Simulation summary

compound; symmetry; system; functional; remark; result
La8RhIr4; R-3m; -; DFT (r2SCAN); the magnetic order is undecided; "largest atomic moment 0.02 μB; magnetisation 0.01 T; size of the spin polarisation at Fermi level 13 %"
Ca3Ta2O8; I41/a; -; DD-RSH-CAM with spin-orbit coupling; -; theoretical band gap 7.33 eV
ScTaOs2; Fm-3m; (211) surface; DFT (r2SCAN); -; work function 3.74 eV
Sc3MgN; #221; -; DFT (r2SCAN); -; formation energy -0.90 eV/atom
Co3InN; Pm-3m; -; DFT (r2SCAN); -; volume 11.2 Å³/atom
TlMoO2(PO4); #70; (011) slab; DFT (r2SCAN); perhaps lowered by a distortion; surface energy 0.32 J/m2
SrCa3O4; Pm-3m; -; r²SCAN0; -; formation energy -3.10 eV/atom
HgZn2Te3; #9; -; DFT (r2SCAN); -; lattice thermal conductivity in its best direction at 300 K by the Boltzmann equation in r2SCAN 1.97 W/(m K)